DFT results

| compound | case | method | remark | bond length P-H [Å] | shortest bond length P-In [Å] | longest bond length P-In [Å] |
|---|---|---|---|---|---|---|
| bare (110) face of InP | surface P atom (bonded to H and 3 In; 0.4 Å below the adsorbate-free surface's top heavy atom) beside the adsorbed product of the step H2O → OH* + H* (H2O dissociates at a bond to H), adsorbed at an areal density of 0.68/nm² | r2SCAN+rVV10 | the product may have lower forms | 1.42 | 2.53 | 2.66 |